DFT results

gas-phase dissociation iPr → C3H6 + H, parent molecule: isopropyl radical by PBE0-D3(BJ)//ωB97X-D3(BJ) (remark: not checked against measurements) → BDE at 0 K 1.66 eV
unimolecular gas-phase decomposition of Cu(CO) to Cu + CO by B2GP-PLYP-D3(BJ)//ωB97X-D3(BJ) (remark: not checked against measurements) → BDE at 0 K 0.45 eV